Task: estimate the DFT (r2SCAN) result for In2O3 (Ia-3) with Pb on 1.56% of the In sites (4.8×10²⁰ cm⁻³) (periodic array of neutral dopants, site beside 6 O, at the undoped r2SCAN lattice, site symmetry 2) (remark: not checked against measurements; another form is close in energy, and other methods may prefer it).
Answer: spin-orbit-induced change in the band-filling energy EF − Ec of the undoped host at equivalent rigid-band electron doping -0.001 eV

Q: What does DFT (r2SCAN) give for S-doped InN (P63mc, 6.25% of N sites substituted, 2.0×10²¹ cm⁻³) (neutral dopants arranged periodically, cell fixed to the undoped r2SCAN cell) (remark: not checked against measurements)?
A: The spin-orbit-induced change in the band-filling energy EF − Ec of the undoped host at equivalent rigid-band electron doping is -0.002 eV.

Task: estimate the r²SCAN on r²SCAN+rVV10 geometries result for 2H-MoSe2 (P63/mmc) with Re on 4.17% of the Mo sites (6.7×10²⁰ cm⁻³) (bulk layered crystal, periodic array of neutral dopants, at the undoped r2SCAN+rVV10 lattice) (remark: not checked against measurements).
Answer: spin-orbit-induced change in the band-filling energy EF − Ec of the undoped host at equivalent rigid-band electron doping -0.001 eV

Q: What does DFT (r2SCAN) give for MgZnO2 (Pmc21) with Hf on 6.25% of the Mg sites (1.3×10²¹ cm⁻³) (ordered alloy, periodic array of neutral dopants, at the undoped r2SCAN lattice) (remark: not checked against measurements)?
A: The spin-orbit-induced change in the band-filling energy EF − Ec of the undoped host at equivalent rigid-band electron doping is -0.001 eV.